Calculated properties

## Si(100)-(2×1) with two Cl atoms per dimer, one at each end, surface Si atom (bonded to 4 Si and Cl; 2.9 Å below the adsorbate-free surface's top heavy atom) beside intact adsorbed 1,3-dimethylimidazol-2-ylidene, at a coverage of 0.85/nm²
r²SCAN on r²SCAN+rVV10 geometries results
remark: a bond of the surface opens
Bader charge of Si (ground state): 0.54 e
Bader charge of Si (with the core hole, counting its charge): -1.02 e

## a-Si<sub>3</sub>N<sub>4</sub> with 4.3 NH<sub>2</sub>/nm² and 4.3 NH/nm², surface Si atom (bonded to 3 N, and to C of the adsorbate; 0.9 Å below the adsorbate-free surface's top heavy atom) beside reacted C2H4 (inserted into a surface Si-N bond), at a coverage of 0.86/nm²
r²SCAN on r²SCAN+rVV10 geometries results
remark: one small patch, and a learned potential made the glass; the surface is metastable, as it has a lower form; other products may be lower
Bader charge of Si (ground state): 3.00 e
Bader charge of Si (with the core hole, counting its charge): 2.69 e